Simulation summary

With MACE-MPA-0 (machine-learned potential), we obtain for CS2SeY4 (P2/m, monoclinic) a bulk modulus K of 90 GPa.
With HSE06, we obtain for Mn2VCr3W2O16 (Imm2) (remark: not the ground state) a net magnetic moment μ of 0.7 Bohr magnetons per atom.